First-principles data

r2SCAN-L run on AgGaSTe (I212121) (remark: doubtful: it includes the strain energy of another functional's geometry) finished: ΔHf = -0.4 eV per atom
r2SCAN run on SrAuSF (P4/nmm) finished: ΔHf = -2.1 eV per atom
optB88-vdW run on tetragonal InGe2Sb (I-42d, #122) (remark: doubtful: it includes the strain energy of another functional's geometry) finished: ΔHf = 0.1 eV per atom
HSE06 run on monoclinic IrAgCu2 (P2/m, #10) (remark: doubtful: it includes the strain energy of another functional's geometry) finished: ΔHf = 0.3 eV per atom
r2SCAN+D3(BJ)-ATM run on cubic ZrTiMoCu (F-43m, #216) finished: ΔHf = -0.1 eV per atom
HSE06 run on InTlBi2 (I-42d) finished: ΔHf = 0.0 eV per atom
SevenNet-0 (machine-learned potential) run on orthorhombic Cr3ReFe2Al2 (Fmmm, #69) finished: ΔHf = -0.2 eV per atom
r2SCAN run on stannite Cu2CdSiTe4 (I-42m, #121) finished: ΔHf = -0.2 eV per atom